Calculated properties

amorphous indium gallium zinc oxide with an atomic ratio of In:Ga:Zn = 2:1:1, Zn atom (with a share of the trapped electrons; neighbours O at 1.93, 1.94 and 2.04 Å; nearest metal Zn at 2.83 Å; 1.55 Å from the defect) at an O vacancy (charge 0; the missing O was bonded to 3 In and 1 Zn; nearest metals Zn at 1.5 Å, In at 2.1 Å, In at 2.1 Å, In at 2.6 Å and In at 3.5 Å) | r2SCAN (remark: a learned potential made the glass; it may ionize in a larger cell) | gain of s electrons in the atom's sphere (relative to the same atom without the defect): 0.05